Simulation summary

Formula, Space group, Theory, Remark, net magnetization [μB/atom]
EuIn₂Ga₈HfF₃₆, C2, r2SCAN, the magnetic order is undecided, 0.14
KSc₂₄Te₂₇, C2/m, r2SCAN+rVV10, -, 0.00
CaIr₂GaAl, P4/nmm, r2SCAN+rVV10, -, 0.00
BaPtZn, P6₃/mmc, r2SCAN, -, 0.00
Ni₂Ir₅Au₂, P3̄m1, r2SCAN, the magnetic order is undecided, 0.00
Tb₆ThSe₈, Fm3̄m, r2SCAN, 4f moments left out, 0.00
FePt₈, I4/mmm, r2SCAN, -, 0.66
Al₄SiC₄, Pmmn, r2SCAN, -, 0.00
graphane (CH), P3̄m1, r2SCAN+rVV10, -, 0.00
Zn₄Be₃Si₃O₁₂, P4̄3n, r2SCAN, -, 0.00
Ti₂BiO, I4/mmm, r2SCAN, -, 0.18
Hf₂Ni₃PdAl₂, Pn3̄m, r2SCAN, -, 0.00